Calculated properties

When the reaction Hf(NEtMe)4 → HfC12H32N4(H)* (in which the surface's O-H bond parts, with what it took from the surface in brackets; Hf(NEtMe)4 = tetrakis(ethylmethylamido)hafnium) at a full inhibitor layer of bis(dimethylamino)dimethylsilane (bound by SiMe2(NMe2)2 + H* → SiC4H12N* + C2H7N; 1.7 per nm²) on amorphous HfO₂ surface with an OH density of 6.7 nm⁻² (10 Pa gas pressure, 1.19 nm² cell) is calculated with transition-state theory on HSE06-D3(BJ)//r²SCAN+rVV10 (remark: not checked against measurements; one patch of a glass that a learned potential made; with estimated vibrations), the activation energy of the reaction from the adsorbed state, from the local Arrhenius slope at 250 °C is 0.54 eV, the log10[k(250 °C)/s⁻¹] for the adsorbed precursor state reacting is 6.2 and the log10 of the forward rate per site in s⁻¹ at 250 °C, ignoring the reverse reaction is -0.3.
When the reaction Ru(EtCp)2 → C14H17Ru* + H* (by C-H scission; Ru(EtCp)2 = bis(ethylcyclopentadienyl)ruthenium) at a full inhibitor layer of methanesulfonic acid (bound by MeSO3H → CH3SO3* + ½ H2; 5.4 per nm²), less one molecule per cell, on clean Cu(111) (10 Pa gas pressure, 1.48 nm² cell) is calculated with transition-state theory on r²SCAN+rVV10 (remark: not checked against measurements; the inhibitors move aside, over an unknown barrier; the reference layer relaxed to a lower form; with estimated vibrations), the activation energy of the reaction from the adsorbed state, from the local Arrhenius slope at 250 °C is 1.57 eV, the log10 of the prefactor of the reaction from the adsorbed state in s⁻¹ at 250 °C is 13.9, the log10[k(250 °C)/s⁻¹] for the adsorbed precursor state reacting is -1.2, the log10 kr (reverse reaction, kr in s⁻¹) at 250 °C is 6.9 and the base-10 logarithm of the reactive sticking coefficient, 250 °C is -12.5.
When the reaction O-H* + AlMe2(OiPr) → O-AlMe2* + iPrOH (AlMe2(OiPr) = isopropoxodimethylaluminium) on amorphous Al₂O₃ surface with an OH density of 7.2 nm⁻² (10 Pa gas pressure, 1.11 nm² cell) is calculated with transition-state theory on rev-vdW-DF2//r²SCAN+rVV10 (remark: this method missed its lab check on sticking probabilities; an unconfirmed saddle; includes a surface proton's move; one patch of a glass that a learned potential made; the slab has a lower form; with estimated vibrations), the activation energy of the reaction from the adsorbed state, from the local Arrhenius slope at 250 °C is 0.15 eV, the log10[k(250 °C)/s⁻¹] for the adsorbed precursor state reacting is 12.2 and the log10 kr (reverse reaction, kr in s⁻¹) at 250 °C is 12.6.
When the reaction O-H* + HfI4 → O-HfI3* + HI at a full inhibitor layer of bis(dimethylamino)dimethylsilane (bound by SiMe2(NMe2)2 + H* → SiC4H12N* + C2H7N; 2.1 per nm²), less one molecule per cell, on amorphous SiO₂ surface with an OH density of 4.1 nm⁻² (10 Pa gas pressure, 1.45 nm² cell) is calculated with transition-state theory on r²SCAN+rVV10 (remark: not checked against measurements; an unconfirmed saddle; one patch of a glass that a learned potential made; the reference layer relaxed to a lower form; the slab has a lower form; with estimated vibrations), the activation energy of the reaction from the adsorbed state, from the local Arrhenius slope at 250 °C is 0.60 eV, the log10 of the prefactor of the reaction from the adsorbed state in s⁻¹ at 250 °C is 13.1, the log10[k(250 °C)/s⁻¹] for the adsorbed precursor state reacting is 7.3, the log10 kr (reverse reaction, kr in s⁻¹) at 250 °C is 10.2 and the base-10 logarithm of the reactive sticking coefficient, 250 °C is -2.8.
When the reaction [C2H2N3]H* + HfCp(NMe2)3 → [C2H2N3]Hf(C5H5)(NMe2)2* + HNMe2 (HfCp(NMe2)3 = (cyclopentadienyl)tris(dimethylamido)hafnium) at a full inhibitor layer of 1,2,4-triazole (bound by triazole → C2H3N3*; 3.8 per nm²), less one molecule per cell, on clean Ru(0001) (10 Pa gas pressure, 1.57 nm² cell) is calculated with transition-state theory on optB88-vdW//r²SCAN+rVV10 (remark: not checked against measurements; an unconfirmed saddle; with estimated vibrations), the activation energy of the reaction from the adsorbed state, from the local Arrhenius slope at 250 °C is 0.48 eV, the log10[k(250 °C)/s⁻¹] for the adsorbed precursor state reacting is 3.7, the log10 kr (reverse reaction, kr in s⁻¹) at 250 °C is 6.9 and the base-10 logarithm of the reactive sticking coefficient, 250 °C is -4.0.
When the reaction N-H* + Ru(tmm)(CO)3 → N-Ru(CO)3(tmm·H)* (Ru(tmm)(CO)3 = tricarbonyl(trimethylenemethane)ruthenium) on a-Si₃N₄ slab terminated by NH₂ (4.3 nm⁻²) and NH (4.3 nm⁻²) (10 Pa gas pressure, 1.16 nm² cell) is calculated with transition-state theory on rev-vdW-DF2//r²SCAN+rVV10 (remark: this method missed its lab check on sticking probabilities; its edge-sharing tetrahedra may be unusually reactive; one patch of a glass that a learned potential made; the adsorbed and transition states count from slightly different forms of the surface; the reference surface relaxed to a lower form; the saddle may be that of another motion; the slab has a lower form; with estimated vibrations), the activation energy of the reaction from the adsorbed state, from the local Arrhenius slope at 250 °C is 0.94 eV, the log10[k(250 °C)/s⁻¹] for the adsorbed precursor state reacting is 3.6 and the log10 of the forward rate per site in s⁻¹ at 250 °C, ignoring the reverse reaction is -4.7.
When the reaction Zr(NMe2)4 → C8H23N4Zr* + H* (by C-H scission; Zr(NMe2)4 = tetrakis(dimethylamido)zirconium) at a full inhibitor layer of (dimethylamino)trimethylsilane (bound by SiMe3(NMe2) → SiC5H14N* + ½ H2; 2.0 per nm²), less one molecule per cell, on clean W(110) (10 Pa gas pressure, 1.48 nm² cell) is calculated with transition-state theory on optB88-vdW//r²SCAN+rVV10 (remark: not checked against measurements; other bonds change too; with estimated vibrations), the activation energy of the reaction from the adsorbed state, from the local Arrhenius slope at 250 °C is 0.58 eV, the log10[k(250 °C)/s⁻¹] for the adsorbed precursor state reacting is 7.5, the log10 kr (reverse reaction, kr in s⁻¹) at 250 °C is 1.9 and the base-10 logarithm of the reactive sticking coefficient, 250 °C is 0.0.